Simulation summary

We ran DFT (r2SCAN) on tetragonal Bi$_{2}$RhNiY$_{2}$ (P$\bar{4}$m2) and found that its bulk modulus B$_{0}$ is 91 GPa.

When Li2O (Pnma) is calculated with DFT (r2SCAN), the bulk modulus B$_{0}$ is 80 GPa. Experimentally, it has a bulk modulus of 188 GPa (anti-cottunite).

When orthorhombic Pt$_{2}$Si$_{3}$ (Pnma) is calculated with DFT (r2SCAN), the bulk modulus B$_{0}$ is 165 GPa.

When monoclinic InLa$_{4}$RbTe$_{4}$ (P2/m) is calculated with r2SCAN+rVV10, the bulk modulus B$_{0}$ is 40 GPa.

We ran DFT (r2SCAN) on Sr3Cd3Si4O14 (P1) and found that its bulk modulus B$_{0}$ is 73 GPa.

We ran DFT (r2SCAN) on monoclinic Zr$_{6}$C$_{5}$ (C2/m) and found that its bulk modulus B$_{0}$ is 192 GPa.

We ran r2SCAN+rVV10 on cubic SnAc$_{3}$C (Pm$\bar{3}$m) and found that its bulk modulus B$_{0}$ is 57 GPa.

When tetragonal Bi$_{4}$Y$_{2}$O$_{8}$Te (I4/mmm) is calculated with r2SCAN+rVV10, the bulk modulus B$_{0}$ is 64 GPa.

When Magnéli phase Ti$_{8}$O$_{15}$ is calculated with r2SCAN+U, the bulk modulus B$_{0}$ is 198 GPa.

When hexagonal Al$_{9}$Th$_{6}$CsSi$_{7}$As$_{2}$ (P$\bar{6}$m2) is calculated with DFT (r2SCAN), the bulk modulus B$_{0}$ is 80 GPa.

We ran DFT (r2SCAN) on hexagonal Pa$_{3}$LiO$_{8}$ (P$\bar{6}$) and found that its bulk modulus B$_{0}$ is 168 GPa.

We ran DFT (r2SCAN) on Sr2CoNbO6 (Fm-3m) and found that its bulk modulus B$_{0}$ is 188 GPa.

When cubic AgTeS (P2$_{1}$3) is calculated with r2SCAN+rVV10, the bulk modulus B$_{0}$ is 58 GPa.

When Zr3Ta8C7 (C2/m) is calculated with DFT (r2SCAN), the bulk modulus B$_{0}$ is 233 GPa.

We ran r2SCAN+U+rVV10 on triclinic MgCu$_{14}$O$_{16}$ (P$\bar{1}$) and found that its bulk modulus B$_{0}$ is 124 GPa.

We ran DFT (r2SCAN) on HfV4O12 (R-3) and found that its bulk modulus B$_{0}$ is 35 GPa.